First-principles data

low-density amorphous InGaZnO4 (5.24 g/cm³), 24 In atoms, undefected host, quenched structure no. 3 | r²SCAN with semicore states (remark: such values missed their lab check, which had only other elements; a learned potential made the glass) | mean size of the quadrupole coupling C_Q of ¹¹⁵In (over all): 244 MHz | mean size of the quadrupole coupling C_Q of ¹¹⁵In (over the 15 bonded to 5 O): 263 MHz | mean size of the quadrupole coupling C_Q of ¹¹⁵In (over the 7 bonded to 6 O): 193 MHz
gas-phase reaction GeH2(py) → GeH2 + pyridine, py: pyridine | a collision-limit estimate on ωB97M(2)//PBE0-D3(BJ) (remark: not checked against measurements) | log10 of an upper bound on the high-pressure rate constant in s⁻¹ (200 °C): 5.1 | log10 of an upper bound on the high-pressure rate constant in s⁻¹ (300 °C): 7.1 | log10 of an upper bound on the high-pressure rate constant in s⁻¹ (400 °C): 8.6
surface reaction CHCHC(C)O_ads → CCHC(C)O_ads + H_ads on single-crystal Ru(10-15) | rev-vdW-DF2 (remark: this method missed its lab check) | activation barrier from the adsorbed reactant: 0.32 eV
quartz (SiO2) (space group P3221), silicon-site iron (Fe_Si), spin-polarized, total moment 3 μB at charge state +1 and 4 μB at charge state 0 | HISS (remark: such values missed their lab check) | relaxation energy (charge +1, from the geometry of charge 0): 1.03 eV | Huang Rhys factor (charge +1, from the geometry of charge 0): 23 | effective phonon energy (charge +1, along the +1/0 configuration coordinate): 34 meV | relaxation energy (charge 0, from the geometry of charge +1): 1.30 eV | Huang Rhys factor (charge 0, from the geometry of charge +1): 29 | effective phonon energy (charge 0, along the +1/0 configuration coordinate): 37 meV
gaseous ZnEt(iPr), name: ethyl(isopropyl)zinc | binary-encounter-Bethe (BEB) theory on Hartree-Fock orbitals with an ωB97M-V threshold (remark: not checked against measurements) | total electron-impact ionization cross section at 70 eV: 16.8 Å² | total electron-impact ionization cross section at 100 eV: 16.4 Å² | total electron-impact ionization cross section at 200 eV: 13.3 Å² | total electron-impact ionization cross section at 500 eV: 8.07 Å² | total electron-impact ionization cross section at 1000 eV: 5.00 Å²
elementary step MoCl5* + Al* → MoCl4* + AlCl* on Mo(110) | r²SCAN+rVV10//rev-vdW-DF2 (remark: the same calculation in rev-vdW-DF2 missed its lab check; close to its periodic image, so may depend on the cell's size; only an estimate, as no saddle converged; further bonds break past the saddle) | activation barrier from the separately adsorbed reactants: 0.52 eV
aqueous oxidation of the Si-H bond of Si-H at a corner of a ten-atom cage cut from silicon and capped with H, as on a (111) face (a cluster model of silicon) by peracetic acid, oxidation in a single elementary step, 1 molar etchant, 3 more waters included explicitly | r²SCAN-D4/SMD//B3LYP-D4 (remark: this method missed its lab check; B3LYP-D4 and ωB97M-V disagree, so the saddle may be misplaced) | Gibbs energy barrier at 25 °C (largest rise from the reactants or any minimum reached first): 70.3 kJ/mol | log10 of the Eyring rate per bond in s⁻¹ (25 °C, 1 mol/L of etchant): 0.5
reaction 3 MoH2Cp2(g) + SiCl4(g) + 8 H2(g) → Mo3Si(s) + 3 CpH(g) + 15/2 C2H4(g) + 4 HCl(g) | RPBE//rev-vdW-DF2 (remark: this method missed its lab check, putting depositions too far uphill) | electronic reaction energy: -0.16 eV | reaction free energy with each gas at 1 bar (200 °C): -2.44 eV | reaction free energy with each gas at 1 bar (300 °C): -3.14 eV | reaction free energy with each gas at 1 bar (400 °C): -3.79 eV
the gas-phase dissociative ionization e⁻ + tBuNH2 → (CH3)2CNH2 + CH3⁺ + 2 e⁻, parent molecule: tert-butylamine | ωB97M-V//ωB97X-D3(BJ) | thermochemical threshold energy at 0 K: 13.17 eV
the reaction cyclo[C(CHCH)CHCHCHCH]* → cyclo[C(CHCH)CCHCHCH]* + H* on Rh(211) | optB88-vdW//rev-vdW-DF2 (remark: not checked against measurements) | reaction energy (each species adsorbed separately): 0.03 eV
(100)-oriented orthorhombic Hf0.5Zr0.5O2 on amorphous SiO2, Zr atom (bonded to 6 O at 2.05 to 2.46 Å; 2.1 Å from the defect's centre; 3.6 Å into the orthorhombic Hf0.5Zr0.5O2 from the interface) at an O vacancy (charge -2; 1.8 Å into the orthorhombic Hf0.5Zr0.5O2 from the interface) in a stack | HSE06 ΔSCF (remark: atoms' shifts narrowly missed their lab check; one small model of the interface; the alloy is an ordered stand-in) | core-level Zr 3d binding-energy shift (relative to the same atom without the defect): -2.64 eV
a-Si3N4 slab terminated by NH2 (4.3 nm⁻²) and NH (4.3 nm⁻²), dimethylbis(methylcyclopentadienyl)hafnium adsorbed, supercell area 2.33 nm², p_gas = 10 Pa | transition-state theory on HSE06-D3(BJ)//r²SCAN+rVV10 (remark: not checked against measurements; one patch of a glass that a learned potential made; the slab has a lower form) | log10 of the equilibrium fractional coverage by the intact molecule, ignoring reactions (250 °C): -5.2
gas-phase reaction ZrCl4(NHMe2) → ZrCl4 + HNMe2 | PBE0-D3(BJ) (remark: not checked against measurements) | bond dissociation enthalpy at 298 K: 102.1 kJ/mol | reaction entropy at 298 K and 1 bar: 160 J/(mol K)
[Mn(HO2)2(H2O)4]⁺(aq) + HO2⁻(aq) ⇌ [Mn(HO2)2(H2O2)(OH)(H2O)2](aq) + H2O, ligand, in any protonation state: peroxide | ωB97M-V/SMD//B3LYP-D4 with no outer waters (remark: this method missed its lab check; the method's mean absolute error on like measurements is 8.1 log units) | log10 of the binding constant at 25 °C: 13.5 | standard Gibbs energy of reaction at 25 °C: -77.2 kJ/mol
an O vacancy with added 2 H near the interface of amorphous HfO2 on amorphous SiO2, 0.3 Å into the amorphous HfO2 from interface 1 | HSE06 (remark: one site in one model; a metastable level; this method missed its lab check) | transition level above valence band of amorphous HfO2 (+2/+1): 4.38 eV | transition level above valence band of amorphous HfO2 (+1/0): 1.39 eV | transition level above valence band of amorphous HfO2 (-1/-2): 4.04 eV
O-O dimer formed by self-trapped holes (peroxide, defect charge +2) in an amorphous oxide with cation ratio In:Ga:Zn = 1:1:2, within a few Å of an O atom contributing to the VBM, initially fourfold coordinated by Ga (1.82 Å) and Zn (1.90, 2.03, 2.22 Å) | HISS (remark: a learned potential made the glass; not checked against measurements, and a related check on crystals missed; one site in one model) | transition level below conduction band (+2/0): 2.29 eV | transition level above valence band (+2/0): 1.08 eV
free-standing (011) slab of polar orthorhombic (Pca21) HfO2 with 4 cation layers, bulk P ∥ c, clean slab | LDA on r²SCAN+rVV10 geometries (remark: not checked against measurements; it may have no barrier to the lower form; only metastable) | vacuum level at the polarization's positive face minus that at its negative face: -0.61 eV
silicon at the symmetric [1-10] tilt boundary Σ3 (112) of fcc copper, replacing Cu, 1.6 solute atoms per nm² | PBEsol + Landauer transport (remark: the same calculation in r2SCAN missed its lab check on pure metals' clean boundaries; may not be converged) | specific resistance added to the clean boundary's: 0.081 fΩ m² | specific resistance: 0.185 fΩ m² | mean electron reflection probability: 17.2 % | Landauer conductance per area: 0.9335 ×10¹⁵ S/m²
alpha-Al2O3 (space group R-3c), hydrogen–fluorine defect pair (H_i–F_O), charge -1, spin 1/2, about C1 symmetry, nucleus: Al with 1 F at 1.82 Å and 5 O at 1.91 to 2.06 Å, 2.66 Å from the atom with the most spin | HSE06 (remark: this charge is never the stable one; the isotropic part lacks core polarization) | principal ²⁷Al hyperfine value (smallest in size): 405 MHz | principal ²⁷Al hyperfine value (middle in size): 406 MHz | principal ²⁷Al hyperfine value (largest in size): 454 MHz
an isolated pair of neutral Xe and Re atoms, lowest electronic state found, classical scattering by the repulsive part of the potential, by centre-of-mass energy | scalar-relativistic ωB97M-V (remark: not checked against measurements) | momentum-transfer cross section (at 100 eV): 5.95 Å² | momentum-transfer cross section (at 300 eV): 3.83 Å² | momentum-transfer cross section (at 1000 eV): 2.19 Å² | momentum-transfer cross section (at 3000 eV): 1.23 Å²
CH3CH(CH2)CH3 overlayer on IrAl(110) with both Al and Ir exposed, 1.02 nm² of surface per periodic cell | RPBE//rev-vdW-DF2 (remark: not checked against measurements; at best metastable in rev-vdW-DF2; a forced packing, past saturation) | mean formation energy per adsorbate (7.8 per nm², against CH4(g) and H2(g)): 7.00 eV
GeO2 (amorphous), reaction Ge-O + H2 → Ge-H + H-O of one molecule with one Ge-O bond, averaged over 3 representative bonds | rev-vdW-DF2 on r²SCAN+rVV10 geometries (remark: the same calculation in r2SCAN+rVV10 missed its lab check on reaction energies; a learned potential made the glass; reducing the cations instead may be far more favourable) | reaction energy (from the free gas and the empty glass, negative if favourable): 0.43 eV
gas-phase dissociative electron attachment e⁻ + CH2=CMeCOOMe → CH3C(CH2)C(O)OCH2 + H⁻, parent molecule: methyl methacrylate | B2GP-PLYP-D3(BJ)//ωB97X-D3(BJ) (remark: not checked against measurements; a structure keeps a stray imaginary mode) | thermochemical threshold energy at 0 K: 3.60 eV
electron ionization of gaseous AlH(SiH3) with neutral loss of AlH to leave SiH3⁺ and 2 free electrons | CCSD(T)//ωB97X-D3(BJ) (remark: not checked against measurements) | thermochemical threshold energy at 0 K: 9.59 eV